{"compound": "B2 TiNi", "space_group": "Pm3̄m", "system": "external pressure of 9 GPa", "method": "PBEsol", "remark": "without LO-TO splitting", "top zone-centre optical mode [cm⁻¹]": 237}